Computed values

At the PBEsol level, a (100)-oriented film of TaAsO5 (thickness: approx. 10 Å, indexing: ordered cell) shows a lattice parameter along the a axis of 3.945 Å, a lattice parameter b of 6.645 Å, a ⟨dNN⟩ of 1.738 Å and a thickness excluding van der Waals radii of 9.626 Å.